Q: What does DFT-PBEsol give for Ca3AgAu2PSb2 [Pm, no. 6]?
A: The energy of mixing from Ca3Ag3PSb2 and Ca3Au3PSb2 in the P-6 structure is 0.064 meV/atom.